Simulation summary

compound, symmetry, method, theoretical band gap [eV]
CsPbBr3, "Cmcm, orthorhombic", HSEsol, 3.43
Na3NbS4, "P-43m, cubic", HSE06, 3.85
LuAcS3, "Pnma, orthorhombic", r²SCAN+rVV10, 1.00
BiZnO2Br, "P4mm, tetragonal", optB86b-vdW, 1.82
Pb2La2O7, Fd-3m, DD-r²SCANH with spin-orbit coupling, 2.67
KIF4, "P4/mmm, tetragonal", PBE0, 4.58
MgIn2Se4, "I-42m, tetragonal", an optimally tuned hybrid with spin-orbit coupling, 2.36
AgFeF5, "C2/c, monoclinic", r²SCAN+U, 1.20